* S migration along the Σ9 (221)[1-10] symmetrical tilt grain boundary in fcc Rh: GGA-PBEsol (remark: the same calculation in r2SCAN missed its lab check; may depend on the cell's width) change in diffusion activation energy from bulk to boundary (direction of lowest activation energy) -1.74 eV, activation enthalpy of s·δ·Dgb relative to volume diffusion, lowest-energy direction -3.43 eV
* the gas-phase abstraction SiH2I2 + Br → SiHI2 + HBr: transition-state theory with Eckart tunneling on ωB97M-V//ωB97X-D3(BJ) (remark: overstated, as the saddle lies below the reactants) log10 of the per-collision reaction probability at 100 °C in the high-pressure limit -2.2, log10 of the per-collision reaction probability at 200 °C in the high-pressure limit -2.2, log10 of the per-collision reaction probability at 300 °C in the high-pressure limit -2.1, log10 of the per-collision reaction probability at 400 °C in the high-pressure limit -2.0
* wurtzite ZnO in P63mc, Ce on Zn's site, charge +2, no free-carrier scattering, 1e20 defects/cm³, averaged over directions: HSE06 (partly with r2SCAN force constants) + T-matrix and Boltzmann transport (remark: the same calculation in r2SCAN missed its lab check on dopants that give free carriers; the defect's scattering is probably a little low) relative decrease in lattice thermal conductivity κL at 300 K 55 %, 300 K thermal resistivity rise due to defects 23 m K/kW
* Al3Sc in Pm-3m, free-standing 0.94 nm thick (111) film, 4 atomic layers, 300 K, current along [1-21]: r2SCAN meta-GGA (remark: not checked against measurements) conductivity ratio σ/σ_bulk assuming equal, constant relaxation times 0.370
* N2H4* → NH2NH* + H* on Ir(111) already carrying 2.9 × 10¹⁴ PF3/cm², surface cell area 1.03 nm²: RPBE//rev-vdW-DF2 (remark: not checked against measurements) energy change of the surface reaction, each species adsorbed on its own -0.09 eV
* ZrF4 + BCl3 → ZrClF3 + BCl2F TS (ligand exchange, gas phase), S = 0 pathway, step 1 of 2: ωB97X-D3(BJ) Zr–F distance (bond broken in the reaction) 1.97 Å, Mayer bond order of the Zr–F bond broken in the reaction 0.68, B–Cl distance (bond broken in the reaction) 1.82 Å, Mayer bond order of the B–Cl bond broken in the reaction 1.03, Zr–Cl separation for the bond created by the reaction 2.81 Å, Mayer bond order (MBO) of the Zr–Cl bond created during the reaction 0.29
* reaction Cu(cod)* → Cu(cyclo[CH2CH2CHCHCH2CHCHCH])* + H* on Al/Cu-terminated η2-CuAl(001) (axes b < c < a), cod: 1,5-cyclooctadiene: r2SCAN+rVV10//rev-vdW-DF2 (remark: this method puts whole depositions too far uphill) energy change of the surface reaction, each species adsorbed on its own 0.64 eV
* first transition state in the aqueous cleavage of the Si-O bond of Si(C6H5)(OH)2-OSiH3 (a cluster model of a low-k film or a silane's monolayer) by OH⁻, 3 further explicit waters, etchant at 1 mol/L, associative path; at this point: Si-O forms: ωB97M-V/SMD//B3LYP-D4 Si(central)–O(leaving) Wiberg index 0.64, IAO net charge q(Si) of the central atom 1.80 e, IAO partial charge of the leaving oxygen atom -1.02 e, WBI of the forming Si–O bond 0.20